Computed values

With PBEsol on HSE06 geometries, we obtain for the Ga–vacancy pair (Ga_Ge–Va_Ge) in diamond-cubic Ge (at the measured lattice, charge 0, spin 1/2, about Cs symmetry, nucleus: Ge with 3 Ge at 2.48 to 2.53 Å, 3.58 Å from the atom with the most spin, mean of 2 alike) (remark: sensitive to the k-mesh; rough, as it's sensitive to the k-mesh; the isotropic part lacks core polarization) a ⁷³Ge isotropic HF parameter a of -19.1 MHz and an anisotropic ⁷³Ge hyperfine coupling constant b (A∥ = a + 2b) of -0.96 MHz.